Calculated properties

[r2SCAN] ordered ZnSe0.5Te0.5 (Pmc21): hole effective mass mh* harmonically averaged over directions = 0.303 m₀
[PBEsol] PbPtZr (F-43m): hole effective mass mh* harmonically averaged over directions = 0.342 m₀, modulus of rigidity (Hill average) = 57.86 GPa, VRH-averaged elastic modulus E = 152.0 GPa, C11 = 203.6 GPa, C12 = 101.8 GPa
[PBEsol] AlMg2NbO6 (Fm-3m) (remark: doubtful): hole effective mass mh* harmonically averaged over directions = 1.401 m₀
[r2SCAN] Cs3RbTe2 (P-4m2): hole effective mass mh* harmonically averaged over directions = 2.075 m₀